DFT results

formula  space group  system  theory  remark  result
Si6O  #163  lattice parameters set to Ge6O values  PBEsol  -  theoretical energy gap 0.00 eV
theta-Al2O3  -  under 7.5 GPa pressure  PBEsol  -  harmonic mean of the directional hole effective masses 3.614 m0
Ni2GeSi  #31  +3% isotropic strain within the (001) plane  PBEsol  -  V/N 12.8 Å³ per atom
MoS2  -  isolated sheet, uniaxial strain of +2% parallel to the shortest primitive vector, no Poisson relaxation  HSE06  -  theoretical energy gap 1.94 eV
Pb6SeS2Te3  P31m  on the lattice of Hg6SeS2Te3  PBEsol  -  theoretical energy gap 0.00 eV
L12-ordered Pt3Ni  -  -  WC  not the ground state; doubtful  total magnetic moment per atom 0.30 μ_B/atom
MoHfN  #156  -  PBEsol  -  N(E) within ~0.2 eV of EF 0.302 states/eV per atom; mean magnitude of the group velocity on the Fermi surface 5.847 10⁵ m/s; G_Hill 128.2 GPa; Hill Young's modulus EH 326.8 GPa; elastic stiffness constant C11 445.7 GPa; elastic stiffness constant C12 115.4 GPa
Zn3Cd3S4Se2  #156  -2% isotropic strain within the (0001) plane  Stillinger-Weber (force field)  -  V/N 22.6 Å³ per atom